AlGa2Ge in P4/mmm, no. 123 was studied in MS-B86bl (remark: doubtful), where its mean carrier speed at the Fermi energy equals 11.60 10⁵ m/s.
Within optB88-vdW, AuCuIn2Te4 in I-42m, no. 121 (remark: without LO-TO splitting) is found to have a highest-frequency Γ mode without LO–TO splitting of 164 cm⁻¹.
InAlPAs in Pmm2 (-1.5% uniaxial strain along [001]) was studied in hybrid DFT (HSE06), where its volume equals 24.1 A^3/atom.
Within rSCAN, L12 GeNi3 ((111)-plane biaxial strain: -4.5%, cell clamped out of plane) is found to have a mean carrier speed at the Fermi energy of 1.705 10⁵ m/s.
ordered Zr0.25Ti0.75S2 in R-3m, no. 166 was studied in WC, where its θD from the mean sound velocity equals 375.7 K.
Within DFT (r2SCAN), Au3RbSi in R3m, no. 160 is found to have a lowest optical phonon frequency at Γ (imaginary shown as negative) of 46.87 cm⁻¹.
Within PET-OMat-S (machine-learned potential), BaBr3Cs in Pnma, no. 62 is found to have a heat of formation of -2.20 eV atom⁻¹.
Within PET-OMat-S (machine-learned potential), Ba2P in Fm-3m, no. 225 is found to have a heat of formation of -0.80 eV atom⁻¹.
Within AM05, Tl2Na2TiTe4 in C222 (remark: doubtful: it includes the strain energy of another functional's geometry) is found to have a heat of formation of -0.52 eV atom⁻¹.
Within DFT (r2SCAN), ScPt in Cmcm (remark: without LO-TO splitting) is found to have a highest-frequency Γ mode without LO–TO splitting of 224 cm⁻¹.
Within DFT (LDA), ZnSeO4 in I41/a is found to have a lowest optical phonon frequency at Γ (imaginary shown as negative) of 68.80 cm⁻¹.
Within r2SCAN+D3(BJ)-ATM, Sn3GeO8 in P-4m2 (+2% biaxial strain in the (110) plane, other dimensions held) is found to have an εs of 29.6.
Within DFT (PBEsol), Au2BaCdZn in F222, no. 22 is found to have a volume of 23.5 A^3/atom.
Experimentally, unstrained BaO3Ti (trigonal perovskite, R3m) has a static permittivity of 500 (173 to 203 K, approximate, below 100 MHz). Within DFT (PBEsol), rhombohedral BaO3Ti in R3m, no. 160 ((11-20)-plane biaxial strain: +1.6%, cell clamped out of plane) is found to have an εs of 38.6.
Within DFT (r2SCAN), AsCsLi2 in R-3m, no. 166 is found to have a heat of formation of -0.73 eV atom⁻¹.
Within DFT (PBEsol), GaO4V in Cmcm, no. 63 (remark: without LO-TO splitting) is found to have a highest-frequency Γ mode without LO–TO splitting of 947 cm⁻¹.
Within DFT (r2SCAN), ordered CsLiS0.5Se0.5 in P4mm, no. 99 is found to have a heat of formation of -1.39 eV atom⁻¹.
Within DFT (PBEsol), AuH3Sr in R3m, no. 160 (fixed BaAuH3 cell) is found to have a calculated smallest direct gap of 2.364 eV.
Within DFT (LDA), Nb3WO8 in Pm-3m (+2.4% uniaxial strain along [111]) is found to have a calculated band gap Eg of 0.00 eV.
Within PET-OMat-S (machine-learned potential), zinc-blende BeS in F-43m (-1.5% biaxial strain in the (001) plane) is found to have a volume of 14.2 A^3/atom.
Ga5N4 in R-3m, no. 166 was studied in vdW-DF3-opt1, where its volume equals 10.6 A^3/atom.
Within DD-RSH-CAM, thortveitite-type Ge2O7Sc2 is found to have a calculated smallest direct gap of 8.136 eV.
Gd3OSc in Pm-3m, no. 221 ((001)-plane biaxial strain: +2.4%, cell clamped out of plane) was studied in hybrid DFT (HSE06) (remark: not the ground state), where its calculated band gap Eg equals 0.00 eV.
Ge7STe6 in R-3m, no. 166 (fixed Sn7STe6 cell) was studied in DFT (r2SCAN) (remark: without LO-TO splitting), where its highest-frequency Γ mode without LO–TO splitting equals 154 cm⁻¹.